gaseous NI2, name: nitrogen diiodide
functional: ωB97X-D3(BJ)
stockholder (Hirshfeld) charge on N: -0.20 e
partial charge per I atom (Hirshfeld): 0.10 e
Hirshfeld ρs(N): 0.73
spin population (Hirshfeld) of each iodine atom: 0.14